Formula & Symmetry & System & Theory & Remark & Result \\
\hline
pseudomorphic lead on a bare ZrN (100) surface & - & 1 atomic layer & r²SCAN+rVV10 & - & surface work function 3.77 eV; minimum first-layer–substrate N distance 2.78 Å; Bader partial charge per atom in the first layer -0.10 e; magnitude of the Hirshfeld spin population N↑ − N↓ per atom in the top layer 0.00 Bohr magnetons \\
bare Ru(0001) & - & C atom (in C8H20N2Si; bonded to N and 3 C; C-N 1.51 Å, C-C 1.52 to 1.53 Å) of reacted SiH2(NHtBu)2 (split into C8H21N2Si (on Ru) and H (on Ru)), coverage 0.63 per nm² & r²SCAN ΔSCF on r²SCAN+rVV10 geometries & not checked against measurements; other products may be lower & core-level C 1s binding-energy shift (relative to C bonded to N and 3 C in gaseous SiH2(NHtBu)2, after adding the adsorbate-free surface's work function) -0.33 eV; initial-state part of the C 1s shift (relative to C bonded to N and 3 C in gaseous SiH2(NHtBu)2, after adding the adsorbate-free surface's work function) 1.67 eV; final-state (screening) part of the C 1s shift (relative to C bonded to N and 3 C in gaseous SiH2(NHtBu)2, after adding the adsorbate-free surface's work function) -2.00 eV \\
oxygen vacancy in amorphous InGaZnO4 (cooling rate 270 K/ps) & - & realization no. 5 of the 168-atom cell & HISS & a learned potential made the glass; not checked against measurements; corrected for the glass's own relaxation & defect level +2/0 below EC (positive = below the CBM), with each charge state at its minimum-energy site 0.61 eV \\
Co & Fm-3m & O trapped at a vacancy, ferromagnetic, vacancies in equilibrium, under 1 bar of O2, if no compound forms & PBEsol on rescaled RPBE geometries & not checked against measurements & common logarithm of the equilibrium O-to-host atom ratio in solid solution at 100 °C -11.3; common logarithm of the equilibrium O-to-host atom ratio in solid solution at 400 °C -7.9; common logarithm of the equilibrium O-to-host atom ratio in solid solution at 800 °C -6.3 \\
Si(NH2)-NH + HF/H3O⁺ reaction (aq, Si–N cleavage, corner site of the Si4(NH)6 cage model of silicon nitride, other corners bearing H) & - & direct mechanism with no adduct intermediate, 3 additional explicit waters, preformed etchant complex at 1 mol/L & ωB97M-V/SMD//B3LYP-D4 & this method missed its lab check & electronic energy ΔE of the prereaction complex referenced to the free reactants -97.0 kJ/mol; electronic energy of the transition state relative to the separated reactants (Si-F forms, Si-N breaks and 2 H transfers) -84.4 kJ/mol; electronic energy change from the isolated reactants to the product complex -269.0 kJ/mol \\
a-In–Ga–Zn–O with cation ratio In:Ga:Zn = 3:1:1 & - & In atom (neighbours O at 2.02, 2.07, 2.18 and 2.42 Å; nearest metal In at 3.15 Å; 2.07 Å from the defect) with the most spin in its sphere at an O vacancy (charge +1; the missing O was bonded to 4 In; nearest metals In at 1.9 Å, In at 2.1 Å, In at 2.3 Å, In at 2.8 Å and Zn at 3.8 Å) & LAK on r²SCAN geometries & a learned potential made the glass; the structure isn't a minimum in HSE06; this form is never the stable one in HSE06 & s contribution to the local spin moment in the PAW sphere 0.072 electrons; spin-up minus spin-down p occupancy of the atom's PAW sphere 0.074 electrons; d spin density integrated over the atom's PAW sphere 0.004 electrons \\
dehydrated amorphous SiO2 with strained, exposed Si and a free OH density of 1.4 nm⁻² & - & band of the antisymmetric C-H stretch of CH3 bonded to Si (6 modes per cell) at the reacting site after the step O-H* + SiMe3(NMe2) → O-SiMe3* + HNMe2, slab model with a cell area of 1.5 nm² & rev-vdW-DF2 & not checked against measurements; one small patch, and a learned potential made the glass; the product may have lower forms & IR band intensity per simulation cell (electric field along the surface normal) 7.7 km/mol \\
AlH2(Me-amd) adsorbed on Al-terminated θ-CuAl2(001) & - & Me-amd: N,N'-dimethylacetamidinate & r²SCAN+rVV10//rev-vdW-DF2 & the same calculation in rev-vdW-DF2 missed its lab check on binding energies & adsorption free energy in the harmonic approximation at 200 °C and 10 Pa -0.90 eV; adsorption free energy in the harmonic approximation at 300 °C and 10 Pa -0.55 eV; adsorption free energy in the harmonic approximation at 400 °C and 10 Pa -0.20 eV \\
bare Mo(110) slab & - & reaction MoCl5 → MoCl4* + Cl* at a full inhibitor layer of hexafluoroacetylacetone (enol) (bound by Hhfac → C5HO2F6* + ½ H2; 2.6 per nm²), cell footprint 1.54 nm², gas pressure set to 10 Pa & transition-state theory on rev-vdW-DF2//r²SCAN+rVV10 & not checked against measurements; from a constrained structure, not a true saddle; its electronic state is in doubt; the product can fall back, so it assumes a further step that takes 1 s; the top may be a constrained point on the way into the layer; with estimated vibrations & log10 of the net turnover frequency in s⁻¹ at 250 °C, neglecting competing reactions -8.3; log10 of the net turnover frequency in s⁻¹ at 400 °C, neglecting competing reactions -9.6; log10 of the net turnover frequency in s⁻¹ at 550 °C, neglecting competing reactions -10.4 \\
pristine RuAl (110) facet & - & surface Al atom (bonded to 6 Ru and Al, and to F of the adsorbate; 0.2 Å above the adsorbate-free surface's top heavy atom; one of 2 alike) beside intact adsorbed WF6, surface concentration Γ = 1.00 nm⁻² & r²SCAN ΔSCF on r²SCAN+rVV10 geometries & its lab check passed, but had no case like this; partly dissociated, with a bond stretched by over 18%; at best metastable, as a reacted form is lower & ΔBE(Al 2p3/2) vs. the substrate peak 0.80 eV; initial-state contribution to the substrate-referenced aluminum 2p3/2 binding-energy shift 0.87 eV; final-state contribution to the Al 2p3/2 core-level shift relative to the substrate peak -0.07 eV \\
polar orthorhombic Hf0.5Zr0.5O2 (space group 29) with cation-site Ca at 3.12% and compensating O vacancies on 1.56% of the O sublattice & - & film orientation (001), biaxial strain 0%, alloy model: one Zr16Hf15CaO63 SQS, domain state: single, tensor axes: 1 = long axis, 3 = P direction from the fluorite reference & r²SCAN+rVV10 & not checked against measurements & second-order elastic constant C44 88 GPa; second-order elastic constant C55 85 GPa; second-order elastic constant C66 121 GPa \\
silicon (111) surface with one Si–H bond per top-layer atom & - & reaction Si-H* + BCl3 → Si-BCl2* + HCl (ligand exchange on a hydrogen-ended surface), computational cell spanning 1.15 nm^2 & transition-state theory on rev-vdW-DF2//r²SCAN+rVV10 & not checked against measurements & base-10 logarithm of the forward reaction rate (s⁻¹ per vacant site) for the gaseous reactant at 1 Torr and 100 °C -14.4; base-10 logarithm of the forward reaction rate (s⁻¹ per vacant site) for the gaseous reactant at 1 Torr and 200 °C -10.9; base-10 logarithm of the forward reaction rate (s⁻¹ per vacant site) for the gaseous reactant at 1 Torr and 300 °C -8.6; base-10 logarithm of the forward reaction rate (s⁻¹ per vacant site) for the gaseous reactant at 1 Torr and 400 °C -7.0; log10 k for the surface reaction of the adsorbed reactant (k in s⁻¹, 100 °C) -6.8; log10 k for the surface reaction of the adsorbed reactant (k in s⁻¹, 200 °C) -2.8 \\
CpH adsorbed on Ni/Si-terminated NiSi(010) (axes b < a < c) & - & - & optB88-vdW//rev-vdW-DF2 & the same calculation in rev-vdW-DF2 missed its lab check & adsorption energy (negative values indicate binding) -2.23 eV; formation energy ΔEf with respect to gaseous CH4 and H2 3.75 eV \\
fcc Ir & Fm-3m & F migration by the interstitial mechanism, path: the lowest for long-range travel & RPBE & - & diffusion energy barrier 1.25 eV \\
O vacancy with one H inside, in amorphous InGaO (cation ratio In:Ga = 1:1) & - & Fermi level at Ec, μ referenced to ½E[O2] and ½E[H2] & HSE & a learned potential made the glass; not checked against measurements; some of its traps are shallow in r2SCAN, and may ionise in a larger cell & standard deviation of the defect formation energy across sites (q = -1) 0.47 eV \\
polar orthorhombic (Pca21) ZrO2 with Ti on 6.25% of the cation sites & - & (001) film at -3% biaxial strain, one quasi-random Zr30Ti2O64 cell, lowest unconstrained path found for polarization reversal in 32 formula units & r²SCAN+rVV10 & - & volume per cation site at the transition state 32.29 Å³; calculated band gap Eg (at the transition state) 3.5 eV \\